First-principles data

r2SCAN gives WPt9Cu2 (space group P4/mmm) a DOS near EF (about ±0.4 eV) of 0.860 states/eV per atom. MACE-MPA-0 (machine-learned potential) predicts that ScTiNi2 (space group P4/mmm) has a compression modulus of 116 GPa. optB86b-vdW gives a Sn substitutional on Se in wurtzite ZnSe (space group P63mc) (1 in 18) (remark: doubtful) a net magnetic moment of the simulation cell (spin only) of 0.208 μB and a max. atomic spin moment ms of 0.052 μB. PBEsol predicts that a S substitutional on O (4-fold site) in CaTiO3 (space group Imma) (1 in 24) has a theoretical largest gap near EF of 1.763 eV and a theoretical energy gap between occupied and unoccupied states of 1.763 eV. Measurements on undoped CaTiO3 (Pnma) find a band gap of 3.4 eV (ceramic, approximate). HSE12s gives the (1 1 0) Mg2Au3Bi surface (space group P4/mmm) (4.7 Å film) a theoretical energy gap of 0.00 eV. evGW@r2SCAN predicts that Mn substituting for Mo in scheelite-type BaMoO4 (space group I41/a) (1 in 4) (remark: doubtful) has a theoretical largest gap near EF of 3.383 eV. In experiments on undoped BaMoO4 (scheelite, I41/a), the optical gap is 4.3 eV (powder, solid-state synthesis at 900 C, crystallite size 154 nm, UV-Vis absorption). revPBE0 predicts that a K substitutional on Rb in Rb2NaHoF6 (space group Fm-3m) (1 in 6) (remark: doubtful: the run may have ended in a false, metastable or unconverged electronic or spin state) has a theoretical largest gap near EF of 8.159 eV and a theoretical energy gap between occupied and unoccupied states of 8.159 eV. r2SCAN predicts that Sc substituting for Ca in CaCdPH (space group P63mc) (1 in 8) (remark: doubtful) has a substitutional energy of 1.44 eV. LDA gives the (10-10) LiSbF6 surface (space group R-3) (4.5 Å film) (remark: doubtful: it includes the strain energy of another functional's geometry) a surface energy σ of 1.53 J m-2. PBEsol predicts that the (1 1 0) Y2IrNi surface (space group Fm-3m) (9.5 Å film) has a surface energy σ of 1.31 J m-2. LDA gives an isolated sheet of GeSeTe (space group P21/m) (1 layer) (remark: doubtful: it includes the strain energy of another functional's geometry) an E_f of 0.02 eV/atom. HISS predicts that the (10-10) CaY2Cu6 surface (space group P6/mmm) (18.8 Å film) has a theoretical energy gap of 0.00 eV. HSE06 gives the (100) surface of ZnIn2SnSb4 (space group I-42m) (12.8 Å film) a theoretical energy gap of 0.83 eV. r2SCAN gives In7P4As3 (space group Cm) a theoretical largest gap near EF of 0.576 eV and a theoretical energy gap between occupied and unoccupied states of 0.576 eV. HSE06 predicts that LaY11Ta4O28 (space group C2/m) has an a-axis lattice constant of 18.27 angstrom, a unit-cell parameter b of 7.434 angstrom and a lattice constant c of 10.49 angstrom. PBEsol+DMFT gives Hf2Ir2CoNiAl2 (space group P-4m2) a maximum long-time d-shell magnetic moment in the paramagnetic phase of 0.705 μB and an instantaneous d-shell moment (maximum over sites) of 1.518 μB. PET-OMat-S (machine-learned potential) predicts that ordered InP0.5Sb0.5 (space group P-3m1) (remark: without LO-TO splitting) has a maximum zone-center phonon frequency (no LO-TO splitting) of 203 1/cm. LDA gives Y substituting for Hf (10-fold site) in Hf3In4 (space group P4/mbm) (1 in 12) a DOS near EF (about ±0.4 eV) of 0.667 states/eV per atom. r2SCAN predicts that a neutral C vacancy in Zr2CS MAX phase (space group P63/mmc) (32-atom cell) (remark: doubtful: the average over energy may be far from the value at the Fermi level itself, and can even change the other way) has a DOS near EF (about ±0.4 eV) of 0.344 states/eV per atom. MS-B86bl predicts that MoPt2S5Te (space group Cm) (remark: doubtful) has an electron band mass of 0.35 m₀. PBEsol gives the (1 0 0) ordered AlP0.4Sb0.6 surface (space group I-4m2) (4.2 Å film) a theoretical Eg (direct) of 1.056 eV. HSE06 gives TaCo6Al5 (space group Cmmm) (remark: doubtful: it includes the strain energy of another functional's geometry) an E_f of -0.47 eV/atom. r2SCAN predicts that BaCa3Mg4Bi8 (space group I4mm) has a ρ_calc of 6.724 g/cm³, a mean nearest-neighbor separation of 3.145 angstrom, an a-axis lattice constant of 6.493 angstrom, a lattice constant c of 23.74 angstrom, a mean interatomic distance between barium and its 12 nearest neighbouring atoms of 3.742 angstrom and a mean interatomic distance between calcium and its 12 nearest neighbouring atoms of 3.676 angstrom. PET-MAD-S 1.6 (machine-learned potential) predicts that the (001) surface of Ti2BN (space group Cmcm) (7.5 Å film) has a surface energy σ of 3.26 J m-2. HSE12 gives the (1 1 0) IrRhZnGa surface (space group F-43m) (6.3 Å film) a DOS near EF (about ±0.2 eV) of 0.309 states/eV per atom. r2SCAN predicts that ZrIr3Ge4 (space group Pm) has a cell volume per atom of 16.8 A^3/atom. WC gives an As substitutional on N in La6Sn2NO (space group Fm-3m) (1 in 4) a DOS near EF (about ±0.4 eV) of 0.793 states/eV per atom. r2SCAN gives a neutral Ar interstitial in Rb2TeO4 (space group I4/mmm) (35-atom cell, from the pure elements) a defect formation enthalpy ΔHf of 3.32 eV. r2SCAN+rVV10+SOC predicts that a F substitutional on S (next to 3 Cd and 3 Pb) in Pb2Cd2SnS5 (space group R-3m) (1 in 20) has a theoretical energy gap between occupied and unoccupied states of 0.000 eV. PBEsol predicts that Y2Sc4Ge3O2 (space group I4/mmm) has a DOS near EF (about ±0.4 eV) of 0.505 states/eV per atom. r2SCAN predicts that Ag6AsPS6 (space group R3) has a theoretical energy gap of 1.40 eV. BEEF-vdW predicts that a Pb substitutional on Sn (next to 2 Ge and 2 Sn) in ordered Sn0.25Ge0.75 (space group P-1) (1 in 8) has a DOS near EF (about ±0.4 eV) of 0.088 states/eV per atom.